{"formula": "ordered NiGa0.8Al0.2", "sg": "P4/mmm, no. 123", "xc": "DFT-r2SCAN", "electron occupation of the 3d subshell per nickel atom": 8.9, "normalized first moment of the occupied Ni 3d projected density of states about EF [eV]": -2.24, "electron occupation of the 4s subshell per gallium atom": 1.1, "normalized first moment of the occupied Ga 4s projected density of states about EF [eV]": -7.90, "electron occupation of the 4p subshell per gallium atom": 2.4, "normalized first moment of the occupied Ga 4p projected density of states about EF [eV]": -4.80}
{"formula": "PdRhMg4", "sg": "P4/mmm, no. 123", "xc": "DFT-r2SCAN", "modulus of rigidity [GPa]": 41.5, "Young's modulus E [GPa]": 104, "negative ratio of transverse to axial strain": 0.25, "crystallographic density Dx [g cm⁻³]": 4.89, "bulk modulus B [GPa]": 64.1, "universal anisotropy factor AU": 1.7}